HfZrWMo<sub>3</sub> (R3m, #160), neutral antisite W on the Mo sublattice (W<sub>Mo</sub>), 24 atoms/cell by PBEsol => DOS near E<sub>F</sub> (about ±0.4 eV) 0.548 states/eV per atom
ordered Hf<sub>0.5</sub>Ti<sub>0.5</sub>N (P4/mmm, #123), neutral antisite Hf on the Ti sublattice (Hf<sub>Ti</sub>), (001)-oriented, in-plane biaxial strain of +2%, supercell size 32 atoms by LDA => DOS near E<sub>F</sub> (about ±0.4 eV) 0.377 states/eV per atom
HfZr<sub>3</sub>CN<sub>3</sub> (Pmmm, #47), Mo at the Hf position (Mo<sub>Hf</sub>), 1 out of 4 by PBEsol => DOS near E<sub>F</sub> (about ±0.4 eV) 0.275 states/eV per atom
WN (P63mc) by PBE => DOS near E<sub>F</sub> (about ±0.4 eV) 0.679 states/eV per atom
GdCo<sub>3</sub>B<sub>2</sub> (P6/mmm, #191), C at the B position (C<sub>B</sub>), 1 out of 12 by LDA => DOS near E<sub>F</sub> (about ±0.4 eV) 0.521 states/eV per atom, spin polarization near E<sub>F</sub> 3.69 %, total magnetization of the cell 41.65 Bohr magnetons, largest single-site spin moment (m<sub>max</sub>) 6.875 Bohr magnetons
Ta3NbSi4C8 (P3m1), neutral C vacancy (site 1 of 8), 48-atom cell by PBE => DOS near E<sub>F</sub> (about ±0.4 eV) 0.280 states/eV per atom
CuSn5O6 (P4mm) by PW91 (remark: doubtful) => DOS near E<sub>F</sub> (about ±0.4 eV) 0.139 states/eV per atom
CoNiSi<sub>4</sub> (Pmmn, #59) by LDA => DOS near E<sub>F</sub> (about ±0.4 eV) 0.192 states/eV per atom
NaAgSc<sub>2</sub>Te<sub>2</sub>Se<sub>2</sub> (P4/mmm, #123) by LDA => DOS near E<sub>F</sub> (about ±0.4 eV) 0.312 states/eV per atom
Ti<sub>2</sub>Ga<sub>2</sub>SnGe (P4mm, #99), Cd at the Sn position (Cd<sub>Sn</sub>), 1 out of 4 by AM05 => DOS near E<sub>F</sub> (about ±0.4 eV) 0.635 states/eV per atom
CoRuCuAl (I-4m2), Fe substituting for Cu, 1 in 8 by PBEsol => DOS near E<sub>F</sub> (about ±0.4 eV) 1.021 states/eV per atom, spin polarization near E<sub>F</sub> -20.18 %, largest single-site spin moment (m<sub>max</sub>) 1.737 Bohr magnetons
CuTe, nanosheet by rSCAN => DOS near E<sub>F</sub> (about ±0.4 eV) 0.352 states/eV per atom
Si<sub>5</sub>C (I-4m2, #119), As at the C position (As<sub>C</sub>), 1 out of 5 by PBE => DOS near E<sub>F</sub> (about ±0.4 eV) 0.127 states/eV per atom
VMo<sub>3</sub>N<sub>4</sub> (P-3m1, #164) by PBEsol => DOS near E<sub>F</sub> (about ±0.4 eV) 0.419 states/eV per atom
TiNiSi2 (P4/mmm), Pd substituting for Ni, 1 in 8 by PBE => DOS near E<sub>F</sub> (about ±0.4 eV) 0.523 states/eV per atom
NbWSe<sub>2</sub>Te<sub>2</sub> (P-6m2, #187), Ta at the W position (Ta<sub>W</sub>), dopant: Ta, 25% by rev-vdW-DF2 (remark: doubtful) => DOS near E<sub>F</sub> (about ±0.4 eV) 0.551 states/eV per atom
ZrTiInC (P-6m2, #187) by PBE => DOS near E<sub>F</sub> (about ±0.4 eV) 0.359 states/eV per atom
HfZrTi<sub>4</sub>V<sub>2</sub>Si<sub>8</sub> (Cmmm, #65) by MS2 => DOS near E<sub>F</sub> (about ±0.4 eV) 0.540 states/eV per atom
In<sub>2</sub>BiF (P4/nmm, #129) by r2SCAN+D4 => DOS near E<sub>F</sub> (about ±0.4 eV) 0.263 states/eV per atom
Hf<sub>3</sub>Nb<sub>2</sub>Ga<sub>3</sub> (P6<sub>3</sub>/mcm, #193), neutral antisite Hf on the Nb sublattice (Hf<sub>Nb</sub>), 32 atoms/cell by PBE => DOS near E<sub>F</sub> (about ±0.4 eV) 0.569 states/eV per atom
TiTaAl6 (Cmmm), neutral Al vacancy (site 3 of 3), 32-atom cell by PBE => DOS near E<sub>F</sub> (about ±0.4 eV) 0.420 states/eV per atom
PtNiTe2 (R3m), neutral Pt vacancy, 28-atom cell by PBEsol => DOS near E<sub>F</sub> (about ±0.4 eV) 0.505 states/eV per atom
ordered NbS<sub>1.5</sub>Te<sub>0.5</sub> (Pmn2<sub>1</sub>, #31) by PBEsol => DOS near E<sub>F</sub> (about ±0.4 eV) 0.658 states/eV per atom
Zr<sub>2</sub>InC MAX phase, neutral native Zr interstitial (Zr<sub>i</sub>), 32 atoms/cell by PBEsol => DOS near E<sub>F</sub> (about ±0.4 eV) 0.432 states/eV per atom